{"formula": "reaction Co(CH2CHCH2)(CO)3(g) + AlH(CH3)2(g) → CoAl(s) + 5/2 C2H2(g) + 3 CO(g) + 7/2 H2(g)", "xc": "rev-vdW-DF2", "remark": "this method missed its lab check, putting depositions too far uphill", "electronic energy of reaction [eV]": 7.46, "ΔG_rxn (200 °C, each gas at 1 bar) [eV]": 2.38, "ΔG_rxn (300 °C, each gas at 1 bar) [eV]": 1.50, "ΔG_rxn (400 °C, each gas at 1 bar) [eV]": 0.61}
{"formula": "Ru(0001)-p(2×2)-O (θ = 1/4, hcp sites)", "case": "surface Ru atom (bonded to 9 Ru, and to C of the adsorbate; 1.2 Å below the adsorbate-free surface's top heavy atom) beside intact adsorbed HfCp2Me2, areal coverage of 0.99 per square nanometer", "xc": "r²SCAN+rVV10", "remark": "at best metastable, as a reacted form is lower", "minimum Ru–Ru bond length [Å]": 2.58, "largest bond length d(Ru–Ru) [Å]": 2.71, "Ru(surface)-C(adsorbate) bond distance [Å]": 2.15}
{"formula": "non-crystalline Si3N4 functionalized with NH2 at 4.3 groups/nm² and NH at 4.3 groups/nm²", "case": "surface Si atom (bonded to 3 N, and to C of the adsorbate; 1.8 Å below the adsorbate-free surface's top heavy atom) beside reacted 3-hexyne (inserted into a surface Si-N bond), areal coverage of 0.86 per square nanometer", "xc": "r²SCAN on r²SCAN+rVV10 geometries", "remark": "one small patch, and a learned potential made the glass; the surface is metastable, as it has a lower form; other products may be lower", "atoms-in-molecules (AIM) charge on Si in the ground state [e]": 2.98, "QTAIM charge of Si in the presence of the core hole, including the hole's charge [e]": 2.60}
{"formula": "a-HfO2 with OH coverage of 6.7 nm⁻²", "case": "C atom (bonded to 3 H and N; one of 6 alike) of intact adsorbed HfCp(NMe2)3, areal coverage of 0.84 per square nanometer", "xc": "r²SCAN ΔSCF on r²SCAN+rVV10 geometries", "remark": "not checked against measurements; one small patch, and a learned potential made the glass; at best metastable, as a reacted form is lower; a bond of the surface opens", "XPS C 1s chemical shift referenced to C bonded to 3 H and one N in gaseous tris(dimethylamido)cyclopentadienylhafnium [eV]": -0.73, "C 1s BE shift (initial-state only, vs. C bound to 3 H and N in CpHf(NMe2)3 gas) [eV]": 0.06, "core-hole screening contribution to the C 1s BE shift (referenced to C with 3 H and one N as bonded neighbors in HfCp(NMe2)3 vapor) [eV]": -0.79}
{"formula": "atomic O adsorbed on amorphous SiO2 with 4.1 OH per nm²", "case": "coverage 0.69 per nm²", "xc": "RPA+rSE@PBEsol//r²SCAN+rVV10", "remark": "not checked against measurements; distant slab atoms move, so it may depend on the cell's size; one small patch, and a learned potential made the glass; the surface is metastable, as it has a lower form; a bond of the surface opens", "adsorption energy E_ads (negative = exothermic) [eV]": -1.77}
{"formula": "wurtzite AlN doped with 33.3% In on the cation sites", "case": "(0001) film, +3% epitaxial strain, one Al32In16N48 SQS supercell", "xc": "r²SCAN+rVV10", "crystallographic density [g/cm³]": 4.720, "effective frequency of polar phonons polarized perpendicular to c [cm^-1]": 542, "effective polar phonon frequency along c [cm^-1]": 511}
{"formula": "a-InGaZnO (In:Ga:Zn = 3:1:1)", "case": "O atom (bonded to 2 In, 1 Ga and 1 Zn; 3.70 Å from the defect) at interstitial H (charge -1; as H on metal; nearest metals Zn at 1.7 Å, In at 1.9 Å, Zn at 2.3 Å, In at 2.7 Å and In at 3.3 Å)", "xc": "HSE06 on r²SCAN geometries", "remark": "such values missed their lab check; a learned potential made the glass; usually not the lowest form at this charge; includes a lasting rearrangement of the glass", "¹⁷O NMR quadrupolar coupling parameter C_Q [MHz]": 2.70}
{"formula": "low-density amorphous structure of InGaZnO4 at 5.24 grams per cubic centimetre", "case": "O atom (bonded to 2 In, 1 Ga and 1 Zn at 1.93 to 2.27 Å), quenched structure 2, no defects", "xc": "r²SCAN with semicore states", "remark": "such values missed their lab check; a learned potential made the glass", "¹⁷O NMR quadrupolar coupling parameter C_Q [MHz]": 2.71}